Calculated properties

When an O atom (bonded to 3 In and 1 Zn; 3.44 Å from the defect) at an O vacancy (charge +2; the missing O was bonded to 1 In, 1 Ga and 1 Zn; nearest metals In at 2.2 Å, Zn at 2.2 Å, Ga at 2.8 Å, Zn at 3.1 Å and In at 3.5 Å) in InGaZnO4 in a low-density amorphous state at 5.24 g/cm³ is calculated with r2SCAN meta-GGA (remark: not checked against measurements; a learned potential made the glass; includes a lasting rearrangement of the glass; without the cell's charged background, about 0.2 eV higher per unit of positive charge; with the core hole its sign may differ), the initial-state O 1s binding energy relative to the average for oxygen in the defect-free film is 0.19 eV and the initial-state O 1s core-level shift (CLS) from the same atom's binding energy in the pristine structure is 0.20 eV.